r²SCAN predicts that SrLa2Hg3 [P4/mmm] has a volume of 30 Å³ per atom.